DFT results

According to r²SCAN, the 193Ir Mössbauer spectrum of VIr (Cmcm) has a quadrupole splitting (Ir) of 0.92 mm/s, a field gradient Vzz (Ir) of 5.86 ×10²¹ V/m² and a field gradient's asymmetry (Ir) of 0.30.